r2SCAN+D4 run on tolovkite (IrSbS), (110) surface plane finished: surface energy = 1.87 J/m²
DFT (r2SCAN) run on monoclinic Os8Al4Ge3Si6(100) slab (C2/c) (remark: may be polar) finished: surface energy = 2.31 J/m²
DFT (r2SCAN) run on rhombohedral sodium lithium aluminum fluoride Na11LiAl4F24(01-12) slab (R-3) finished: surface energy = 0.59 J/m²
DFT (PBEsol) run on orthorhombic lanthanum tungsten boride LaWB4(110) slab (Pbam) finished: surface energy = 2.28 J/m²
DFT (r2SCAN) run on PtCu6 (R-3m), (10-14) surface finished: surface energy = 1.73 J/m²
DFT (PBEsol) run on Mo2SiAs (P-6m2), (20-21) surface finished: surface energy = 2.31 J/m²
r2SCAN+rVV10 run on CsRbGeCl6 (F-43m), (211) surface finished: surface energy = 0.25 J/m²
DFT (r2SCAN) run on orthorhombic Pt-Ga compound PtGa(001) slab (Pnma) finished: surface energy = 1.06 J/m²
DFT (r2SCAN) run on triclinic Cs2TiSnW2O8(AsO4)2(001) slab (P1) finished: surface energy = 0.27 J/m²
DFT (r2SCAN) run on hexagonal Sr-Pb compound Sr2Pb(11-23) slab (P6_3/mmc) finished: surface energy = 0.60 J/m²
DFT (r2SCAN) run on Sc2Ru3Si (P63/mmc), (10-12) surface finished: surface energy = 1.98 J/m²
r2SCAN+rVV10 run on triclinic TlSbSeS(010) slab (P-1) finished: surface energy = 0.23 J/m²